r2SCAN predicts that rhombohedral silver chromium disulfide (AgCrS2) (R3m) has an electron effective mass in the ab plane of 0.62 m_0 and an effective mass of electrons along the crystallographic c axis of 0.98 m_0.
r2SCAN+rVV10 predicts that monoclinic Cd3Te2Se (Cc) has a me* at 15° from [10−1] of 0.098 m_0, a me* at 15° from [101] of 0.099 m_0 and an effective mass of electrons along the crystallographic b axis of 0.10 m_0.
r2SCAN+rVV10 gives trigonal N2H8ReF6 (P-3m1) an electron effective mass in the ab plane of 22 m_0.
r2SCAN+rVV10 predicts that Na3LaCe2S6 (C2/m) has a conduction-band effective mass normal to the (001) plane of 1.1 m_0, an effective electron mass in the a direction of 1.7 m_0 and an effective mass of electrons along the crystallographic b axis of 1.7 m_0.
r2SCAN+rVV10 gives LiAlP2Se6 (C2) an electron effective mass along a direction 8° from [100] of 0.58 m_0, an effective mass of electrons along the crystallographic b axis of 0.81 m_0 and an effective electron mass at 8° to the ab-plane normal of 4.8 m_0.
r2SCAN+rVV10 predicts that triclinic C20H15N3O2 (P-1) has an effective electron mass in the a direction of 6.0 m_0 and an electron effective mass at 11° from the normal to the ac plane of 49 m_0.
r2SCAN+rVV10 predicts that triclinic C16H18Cl2N2OZn (P-1) has a me* at 10° from [1−10] of 6.0 m_0 and a me* at 14° from [110] of 27 m_0.
r2SCAN+U predicts that tetragonal MnZn2O4 (P4322) has an electron effective mass in the ab plane of 27 m_0 and an effective mass of electrons along the crystallographic c axis of 1.9 m_0.
r2SCAN gives PmScNpO6 (P-31c) an electron effective mass in the ab plane of 17 m_0 and an effective mass of electrons along the crystallographic c axis of 29 m_0.
r2SCAN gives alpha-NbO2 (I41/a) an electron effective mass in the ab plane of 2.5 m_0 and an effective mass of electrons along the crystallographic c axis of 4.9 m_0. In experiments on it, the electron mass is 13 m_e.
r2SCAN gives triclinic VLaN3 (P1) an electron effective mass along a direction 12° from [100] of 1.3 m_0, an effective electron mass at 20° to the ab-plane normal of 1.6 m_0 and a me* at 19° from [1−11] of 7.0 m_0.
r2SCAN+rVV10 predicts that orthorhombic neptunium triiodide (NpI3) (Cmcm) has an effective electron mass in the a direction of 9.4 m_0 and an effective mass of electrons along the crystallographic b axis of 18 m_0.
r2SCAN predicts that monoclinic AgHgC2O6 (C2/c) has an effective electron mass at 8° to the ab-plane normal of 2.7 m_0, an electron effective mass along a direction 8° from [100] of 7.6 m_0 and an effective mass of electrons along the crystallographic b axis of 26 m_0.
r2SCAN predicts that orthorhombic GaSr2KO4 (Cmcm) has an effective electron mass in the a direction of 0.34 m_0, an effective mass of electrons along the crystallographic c axis of 0.45 m_0 and an effective mass of electrons along the crystallographic b axis of 0.57 m_0.
r2SCAN+rVV10 predicts that monoclinic C3H6N4O5 (P21/c) has an electron effective mass along a direction 3° from [100] of 5.7 m_0, an effective mass of electrons along the crystallographic b axis of 8.1 m_0 and an effective electron mass at 3° to the ab-plane normal of 27 m_0.
r2SCAN+U predicts that monoclinic Mn3MgCuO8 (C2/m) has an effective mass of electrons along the crystallographic c axis of 1.4 m_0, an effective mass of electrons along the crystallographic b axis of 4.3 m_0 and an electron effective mass perpendicular to the bc plane of 23 m_0.
r2SCAN+rVV10 predicts that orthorhombic ULiCsTe3 (Cmcm) has an effective electron mass in the a direction of 1.6 m_0, an effective mass of electrons along the crystallographic c axis of 3.4 m_0 and an effective mass of electrons along the crystallographic b axis of 12 m_0.
r2SCAN+U gives orthorhombic VNiMg14O16 (Pmmm) an effective mass of electrons along the crystallographic c axis of 8.0 m_0.
r2SCAN+rVV10 gives orthorhombic Cd3CeAs3 (Cmcm) an effective electron mass in the a direction of 3.7 m_0, an effective mass of electrons along the crystallographic b axis of 6.8 m_0 and an effective mass of electrons along the crystallographic c axis of 21 m_0.
r2SCAN gives trigonal Mg2BaN2 (P-3m1) an electron effective mass in the ab plane of 0.42 m_0 and an effective mass of electrons along the crystallographic c axis of 1.6 m_0.
r2SCAN+U predicts that triclinic Mn2FrO4 (P-1) has an electron effective mass along a direction 3° from [100] of 1.2 m_0 and an effective mass of electrons along the crystallographic b axis of 1.5 m_0.
r2SCAN+U predicts that monoclinic NiMgP2O7 (C2) has an effective electron mass in the a direction of 44 m_0.
r2SCAN+rVV10 predicts that monoclinic CeTe4Br6 (C2/m) has a me* at 3° from c of 6.6 m_0 and an electron effective mass at 3° from the normal to the bc plane of 49 m_0.
r2SCAN gives monoclinic BaWO6Se (P21/c) an effective mass of electrons along the crystallographic b axis of 1.2 m_0, an electron effective mass at 17° from the normal to the bc plane of 2.9 m_0 and a me* at 17° from c of 6.7 m_0.